3C-SiC in F-43m, Mg on Si's site, charge -2, no free-carrier scattering, 1e20 defects/cm³
functional: HSE06 (partly with r²SCAN force constants) + T-matrix and Boltzmann transport
remark: the same calculation in r2SCAN missed its lab check on dopants that give free carriers; the defect's scattering is probably a little low; may not be converged in the phonon mesh
lattice thermal conductivity at 300 K with a boundary scattering length of 20 nm: 33.0 W/m·K
lattice thermal conductivity at 300 K with a boundary scattering length of 100 nm: 82.1 W/m·K
lattice thermal conductivity at 300 K with a boundary scattering length of 1000 nm: 174 W/m·K